Calculated properties

MnCoF6 in R-3 was studied in r²SCAN+rVV10, where its magnetization M equals 0.00 Bohr magnetons per atom.